First-principles data

[SevenNet-l3i5 (machine-learned potential)] TlAsTe₂ (No. 166): elastic stiffness constant C44 = 19.10 GPa, ν_VRH = 0.314, aggregate compressional wave velocity VP = 2.561 km/s, isotropic aggregate VS = 1.334 km/s, ΘD (elastic) = 140.5 K